Simulation summary

CsKSn2As2 [P3m1] by hybrid DFT (HSE06) -> calculated Eg^dir 0.696 eV, harmonic mean of the directional hole effective masses 0.309 mₑ
tetradymite-type Bi2Te2Se [R-3m], uniaxial strain ε = -1.5% along [1-100] by HSE06+D3 -> calculated band gap 0.68 eV; vs measured: Bi2Te2Se (R-3m): band gap 0.3 eV (n-type)
LaAu2Cu2 [I4/mmm] by GAM (remark: doubtful: it relaxed to a cell whose proportions differ from the given one's by over 8%) -> atomic volume 21.7 Å^3/atom
CaOF [C2/m] by DFT-LDA (remark: doubtful: it includes the strain energy of another functional's geometry) -> E_f -3.23 eV/atom
Al2V3Mo2 [R-3m] by hybrid DFT (HSE06) -> density of states within about 0.2 eV of the Fermi energy 0.499 states/eV per atom
NbRe2S2Se4 [P3m1] by rev-vdW-DF2 -> density of states within about 0.2 eV of the Fermi energy 0.879 states/eV per atom
Cd6MgZnS6Se2 [Fmm2], under biaxial strain of +2.4% in the (010) plane by M06-SX -> calculated band gap 1.96 eV
Cs3SO4F [P-43m] by DFT (r2SCAN) -> average electron effective mass 0.47 mₑ
BeZn4Se5 [I-4] by DFT (r2SCAN) -> E_f -0.86 eV/atom
Na2AgCoCl6 [P-3m1] by DFT (PBEsol) -> frequency of the lowest Γ-point optical mode (negative values denote imaginary frequencies) -81.54 1/cm
C6H9BrN2Se2 [C2/c], at the lattice parameters of C6H9BrN2S2 by r2SCAN+D3(BJ) (remark: doubtful: the cell isn't fully relaxed) -> harmonic mean of the directional hole effective masses 2.579 mₑ
WAu5 [P-62m] by DFT-LDA -> calculated band gap 0.00 eV